## Ba3WO6 [Fm-3m, No. 225]
HSE06 results
calculated band gap: 4.09 eV

## Mg4TlPb3 [Im-3m, No. 229]
r2SCAN results
calculated band gap: 0.00 eV